DFT results

We ran r2SCAN on AlSb (F-43m) with Mg on 6.25% of the Al sites (1.1×10²¹ cm⁻³) (periodic array of neutral dopants, at the undoped r2SCAN+rVV10 lattice, no spin-orbit coupling) (remark: not checked against measurements) and found that its dopant scattering potential for holes (rms matrix element times cell volume, between states 0.72 Å⁻¹ apart and 0.22 eV from the band edge) is 79 eV Å³.

We ran r2SCAN on bulk GaSb (F-43m) in which Ge substitutes for 6.25% of the Sb (N_Ge = 1.1×10²¹ cm⁻³) (periodic array of neutral dopants, at the undoped r2SCAN+rVV10 lattice, no spin-orbit coupling) (remark: not checked against measurements) and found that its dopant scattering potential for holes (rms matrix element times cell volume, between states 0.73 Å⁻¹ apart and 0.32 eV from the band edge) is 37 eV Å³.

We ran r²SCAN on r²SCAN+rVV10 geometries on HfS<sub>2</sub> (P-3m1) with 2.08% of the S sites occupied by N (6.2×10²⁰ cm⁻³) (bulk layered crystal, periodic array of neutral dopants, at the undoped r2SCAN+rVV10 lattice, no spin-orbit coupling) (remark: not checked against measurements) and found that its dopant scattering potential for holes (rms matrix element times cell volume, between states 0.58 Å⁻¹ apart and 0.04 eV from the band edge) is 29 eV Å³.

When bulk BAs (F-43m) in which Be substitutes for 6.25% of the B (N_Be = 2.3×10²¹ cm⁻³) (periodic array of neutral dopants, at the undoped r2SCAN lattice, no spin-orbit coupling) is calculated with r2SCAN (remark: not checked against measurements), the dopant scattering potential for holes (rms matrix element times cell volume, between states 0.93 Å⁻¹ apart and 0.52 eV from the band edge) is 75 eV Å³.

We ran HSE06 on r²SCAN geometries on AlAs (F-43m) with Ge on 6.25% of the As sites (1.4×10²¹ cm⁻³) (periodic array of neutral dopants, at the undoped r2SCAN lattice, no spin-orbit coupling) (remark: not checked against measurements) and found that its dopant scattering potential for holes (rms matrix element times cell volume, between states 0.78 Å⁻¹ apart and 0.18 eV from the band edge) is 140 eV Å³.

When AlSb (F-43m) with Si on 3.12% of the Sb sites (5.4×10²⁰ cm⁻³) (periodic array of neutral dopants, at the undoped r2SCAN+rVV10 lattice, no spin-orbit coupling) is calculated with HSE06 on r²SCAN geometries (remark: not checked against measurements), the dopant scattering potential for holes (rms matrix element times cell volume, between states 0.51 Å⁻¹ apart and 0.21 eV from the band edge) is 30 eV Å³.

When heavily Be-doped InAlP<sub>2</sub> (P-4m2) with 3.12% substitution on the In sublattice (3.4×10²⁰ cm⁻³) (ordered alloy, periodic array of neutral dopants, at the undoped r2SCAN lattice, no spin-orbit coupling) is calculated with LAK on r²SCAN geometries (remark: not checked against measurements), the dopant scattering potential for holes (rms matrix element times cell volume, between states 0.48 Å⁻¹ apart and 0.17 eV from the band edge) is 53 eV Å³.

We ran r2SCAN on ZnTe (space group F-43m) doped with 5.6×10²⁰ cm⁻³ Sb occupying 3.12% of the Te sublattice (periodic array of neutral dopants, at the undoped r2SCAN+rVV10 lattice, no spin-orbit coupling) (remark: not checked against measurements) and found that its dopant scattering potential for holes (rms matrix element times cell volume, between states 0.52 Å⁻¹ apart and 0.21 eV from the band edge) is 120 eV Å³.